Task: estimate the r2SCAN+rVV10 result for Cs2HgTe (space group Fm-3m).
Answer: ρ_calc 5.68 g/cc, formation energy with respect to competing phases 12 meV/atom and cohesive energy E_c 2.14 eV/atom

Task: estimate the r2SCAN+rVV10 result for TlBaMg2VO12P2 (space group P-3).
Answer: ρ_calc 4.77 g/cc, formation energy with respect to competing phases 96 meV/atom and cohesive energy E_c 5.41 eV/atom

Task: estimate the r²SCAN result for the (201) surface plane of yavapaiite-type BaTiP2O8.
Answer: surface energy σ 0.8 J m-2

Task: estimate the r2SCAN+rVV10 result for CsNdSe2 (cesium neodymium selenide) (space group R-3m).
Answer: average volume per atom 34 A^3/atom

Q: What does r2SCAN+rVV10 give for In2Li5SbTe2Se2S4 (space group P2)?
A: The ρ_calc is 3.82 g/cc, the formation energy with respect to competing phases is 89 meV/atom and the cohesive energy E_c is 3.34 eV/atom.

Task: estimate the r2SCAN+U result for Ti11OsO24 (space group C222).
Answer: maximum magnetic moment on an individual atom 0.99 Bohr magnetons, net magnetization 0.00 T and min(E_non-FM) − E_FM -1 meV per magnetic atom

Q: What does r2SCAN+rVV10, against HSE06's band edges give for a sulfur substitutional on chlorine in Mg2GeSeBrCl3 (space group P-3m1)?
A: The dopant acceptor ionisation energy from the valence-band edge is 0.68 eV and the deepest defect transition level, from the nearer of the VBM and CBM is 0.68 eV.

Task: estimate the r2SCAN+U result for the (100) surface plane of WLaO4I (space group Pc) (on: cation).
Answer: E_ads (CO, metal/metalloid ion site) -0.36 eV, E_ads (H2O, metal/metalloid ion site) -1.04 eV and relative energy of adsorption ΔE_ad(CO) − ΔE_ad(H2O) at a surface metal or metalloid ion 0.68 eV

Q: What does r2SCAN+rVV10 give for K7Ga9S16 (potassium gallium sulfide) (space group P1)?
A: The theoretical E_g is 2.9 eV.

Task: estimate the r2SCAN+rVV10 result for Ti3TaN4 (space group Pm-3m).
Answer: average volume per atom 10 A^3/atom

Task: estimate the r²SCAN result for Ba7MgIr8F48 (barium magnesium iridium fluoride) (space group P1).
Answer: enthalpy of formation -2.7 eV/atom

Q: What does r²SCAN give for VPt8 (space group I4/mmm)?
A: The shear modulus is 89 GPa and the Young's modulus (Y) is 241 GPa.